Within DFT (PBEsol), WNb2VC4 in Pmm2 is found to have an enthalpy of formation of -0.17 eV per atom.
GaAlBAs3 in Imm2 was studied in PET-MAD-S 1.6 (machine-learned potential), where its enthalpy of formation equals -0.22 eV per atom.
ZnTa2O6 in Imm2 was studied in r²SCAN+rVV10, where its enthalpy of formation equals -2.78 eV per atom.
ordered PtTe0.25S0.75 in Pm was studied in rVV10, where its enthalpy of formation equals -0.17 eV per atom.
Within MACE-MPA-0 (machine-learned potential), VTaCB in P-6m2 is found to have an enthalpy of formation of -0.15 eV per atom.
Within DFT (PBEsol), Ca4SOF4 in C2/m is found to have an enthalpy of formation of -3.32 eV per atom.
Within RPA@r²SCAN, TaNbPdNi in P4mm is found to have an enthalpy of formation of -0.27 eV per atom.
Re3SnS6Se2 in P3m1 was studied in DFT-LDA (remark: doubtful: it includes the strain energy of another functional's geometry), where its enthalpy of formation equals -0.28 eV per atom.
Within PET-OMat-S+D3(BJ) (machine-learned potential), BeZn3S4 in P-43m is found to have an enthalpy of formation of -0.93 eV per atom.
BaPdBi2 in Cmcm was studied in vdW-DF-cx, where its enthalpy of formation equals -0.69 eV per atom.
Within DFT-LDA, MgCd2Sn in P4/mmm is found to have an enthalpy of formation of -0.07 eV per atom.
ordered Mg0.5Hg0.5S0.25Se0.25Te0.5 in Cmm2 was studied in revTPSS (remark: doubtful: it includes the strain energy of another functional's geometry), where its enthalpy of formation equals -0.60 eV per atom.
CaLaAgCu in F-43m was studied in DFT (PBEsol), where its enthalpy of formation equals -0.17 eV per atom.
Within r2SCAN meta-GGA, BaScGeF in P4/nmm is found to have an enthalpy of formation of -2.06 eV per atom.
Within r²SCAN+D3(BJ), TaTiNb4Si4 in P4/m is found to have an enthalpy of formation of -0.80 eV per atom.
Within DFT (PBEsol), YSc2AlN4 in Pmmm is found to have an enthalpy of formation of -1.70 eV per atom.
Within HSE06 hybrid DFT, BaCu2Si2N in I4/mmm is found to have an enthalpy of formation of -0.45 eV per atom.
LaPdNiZn in R3m was studied in r2SCAN meta-GGA, where its enthalpy of formation equals -0.54 eV per atom.
Within DFT-LDA, Ti2CoPtNi2Zn2 in C222 is found to have an enthalpy of formation of -0.54 eV per atom.
Within r2SCAN meta-GGA, ScInNb2S8 in P2 is found to have an enthalpy of formation of -1.12 eV per atom.
Within DFT-LDA, Ca2TaN3 in C2/c (remark: doubtful: it includes the strain energy of another functional's geometry) is found to have an enthalpy of formation of -1.63 eV per atom.
Within vdW-DF-C09, PtPdGeSi in Pmn21 (remark: doubtful: it includes the strain energy of another functional's geometry) is found to have an enthalpy of formation of -0.53 eV per atom.
Within DFT (PBEsol), KPtO6I in P312 is found to have an enthalpy of formation of -0.83 eV per atom.
AgBS2 in I-42d was studied in LAK (remark: doubtful: it includes the strain energy of another functional's geometry), where its enthalpy of formation equals -0.37 eV per atom.